Computed values

compound, symmetry, system, method, result
Cu7Au, Fm-3m, (111) surface, r2SCAN, "r2SCAN E_ads(H2O, molecular) -0.31 eV"
Al18Ni9Mn8W, "C2/m, No. 12", -, r2SCAN, cell volume per atom 13 Å3/atom
bismuth magnesium titanate (Bi2MgTiO6), "Pc, No. 7", -, r²SCAN+rVV10, rigidity modulus 59 GPa; Young's modulus 149 GPa
Nb2Ba3O8, "R-3, No. 148", -, r2SCAN, formation energy -3.2 eV atom⁻¹
K16Na16Te16SO47, "P1, No. 1", -, HSE06, calculated band gap with SOC 4.46 eV
ScMgCsTe3, "Cmcm, No. 63", -, HSE06, calculated Eg (direct) 2.10 eV; calculated band gap with SOC 1.72 eV
ordered Mg0.25Hg0.25Zn0.5Se, "I-42m, No. 121", -, r2SCAN, density 5.54 g/cm^3; energy relative to competing phases 20 meV/atom; atomization energy per atom 2.74 eV atom⁻¹
germanous oxide (GeO), "P212121, No. 19", "neutral germanium vacancy defect, Ge-rich", r2SCAN, energy of formation 1.9 eV